DFT results

- Si(001)-(2×1)-Cl surface, reaction H(g) + Cl* → HCl(g) (abstraction by a radical) at a surface Si atom, slab model with a 2.36 nm² lateral cell: rev-vdW-DF2//r2SCAN+rVV10 (remark: r2SCAN+rVV10 missed its lab check on barriers) energy barrier measured from the adsorbed state 0.14 eV, energy of the transition state above the separated reactants 0.07 eV, reverse reaction barrier relative to the adsorbed product state 0.76 eV, effective energy barrier including the desorption step (largest climb from any state to any later state) 0.19 eV
- SiO₂ (amorphous, free surface OH: 1.4 nm⁻²), etch step (*O)2SiF2 + H2O(g) → (*O)SiF2(OH) + *OH (H2O breaking the Si-O back bond; once the site has reacted with 1 HF), cleavage of the 1.60 Å bond of the Si initially coordinated by F at 1.58 and 1.58 Å and O at 1.59 and 1.60 Å, cell area 1.45 nm²: HSE06-D3(BJ)//r2SCAN+rVV10 with a ωB97M-V cluster correction (remark: r2SCAN+rVV10 missed its lab check on barriers; one patch of a glass that a learned potential made; one site of one small amorphous model; the surface is metastable, as it has a lower form) activation energy E_a with respect to the adsorbed reactant state 1.14 eV, ΔE_TS vs. isolated reactants 0.74 eV, reverse barrier 0.82 eV, overall E_a (max. rise from any state to a later state) 1.14 eV
- otherwise clean silicon (001)-(2×1) surface whose top atomic layer is germanium, reaction SiCl2* → SiCl* + Cl* (decomposition of an adsorbed fragment; the group's Cl moves to a surface Ge atom that is two bonds from its site) bridging the two atoms of one dimer (Ge and Ge), slab model with a 2.36 nm² lateral cell: r2SCAN+rVV10 (remark: this method missed its lab check on barriers) E_a 0.90 eV, reverse barrier 0.46 eV
- amorphous Si₃N₄ surface with 4.3 NH₂ nm⁻² and 4.3 NH nm⁻², reaction N-H* + Mo(NtBu)2(NMe2)2 → N-Mo(NtBu)2(NMe2)* + HNMe2 (Mo(NtBu)2(NMe2)2 = bis(tert-butylimido)bis(dimethylamido)molybdenum) at a full inhibitor layer of acetylacetone (enol) (bound by Hacac + NH2* → C5H7O2* + NH3; 3.4 per nm²), 1.16 nm² of surface per supercell: rev-vdW-DF2//r2SCAN+rVV10 (remark: not checked against measurements; crowded by its periodic images; from a constrained structure, not a true saddle; its edge-sharing tetrahedra may be unusually reactive; one patch of a glass that a learned potential made; the slab has a lower form) reaction barrier from the adsorbed state 7.59 eV